Simulation summary

## orthorhombic Mn2IrO4 (Imma), Imma-type order, 46% pairs of dissimilar atoms
MACE-MPA-0 (machine-learned potential) results
remark: not the ground state
energy relative to the Cmmm order: 156.4 meV/atom